DFT results

At the DFT-r2SCAN level, MgP2 in I4_122, tetragonal shows an incompressibility of 50 GPa.
At the r2SCAN+rVV10 level, Co2Ga2Ge in P-3m1 shows a magnetic moment per atom of 0.00 μB per atom.
According to Boltzmann equation in PET-OMat, on a structure that the potential relaxed and DFT didn't, tetragonal spinel CuCr2O4 (temperature: 300, grain: 20) (remark: without scattering by spins) has a κL along c at 300 K (MLIP-BTE) of 11.83 W/(m K) and a mean phonon thermal conductivity κph at 300 K and 20 nm grain size from the Boltzmann transport equation with a machine-learned interatomic potential of 4.75 W/(m K).
At the r2SCAN+rVV10 level, Sc4Sb3 in I-43d, cubic shows a heat of formation of -1.04 eV/atom.
According to DFT-PBEsol, InTiN2 in R-3m has a V/N of 11.1 Å3/atom.
At the DFT-r2SCAN level, CdSiN2(210) in Pna2_1, orthorhombic (remark: may be polar) shows a surface energy γ of 1.88 J/m2.
At the DFT-r2SCAN level, Ti3Nb2Mo(101) in P2_1/m, monoclinic shows a surface energy γ of 2.16 J/m2.
At the DFT-HSE06 level, Ca2Ti3O8 in C2/m (temperature: 300) shows a largest principal value of the lattice thermal conductivity tensor at 300 K (HSE06, phonon BTE) of 3.64 W/(m K), a HSE06-BTE average κ_lat at 300 K with no isotope scattering of 3.27 W/(m K), a τ_4ph⁻¹/τ_tot⁻¹ for heat-carrying phonons at T = 300 K (HSE06, Boltzmann equation) of 20.5 %, a Λ50 at 300 K (phonon BTE, HSE06) of 20.4 nm, a κL along a at 300 K (HSE06, BTE) of 3.03 W/(m K) and a κph,b (300 K, HSE06 BTE) of 3.23 W/(m K).
According to r2SCAN+U, Cr2(PO4)(P2O7) in C2/c has a G-modulus of 56 GPa and a modulus of elasticity of 139 GPa.
According to ensemble Monte Carlo (on r2SCAN's valleys corrected by HSE06), Bi2GeO5 in Cmc2_1, orthorhombic has an average electron transit velocity for the first 50 nm traveled in a 100 kV/cm field at 600 K of 0.10 10⁷ cm/s and an electron drift velocity at 100 kV/cm and 600 K of 0.10 10⁷ cm/s.
At the Boltzmann equation in r2SCAN+rVV10 level, chalcopyrite CuAlTe2 shows an off-diagonal share of the lattice thermal conductivity at 300 K from r2SCAN Boltzmann transport of 1.00 %, a r2SCAN+rVV10 anisotropy ratio (max/min) of the lattice thermal conductivity at 300 K of 1.03, a lowest directional κL at 300 K (r2SCAN+vdW) of 10.71 W/(m K), an average frequency-normalised phonon broadening at 300 K from r2SCAN including dispersion interactions of 0.9 % and an average κL at 300 K (BTE, r2SCAN) of 10.94 W/(m K). Measurements on CuAlTe2 (I-42d) find a thermal conductivity of 0.032 W/(cm K) (chalcopyrite).
According to DFT-r2SCAN, chalcopyrite AgGaSe2 in I-42d, tetragonal has a lattice thermal conductivity along the most conductive direction at 300 K (BTE, r2SCAN) of 0.87 W/(m K).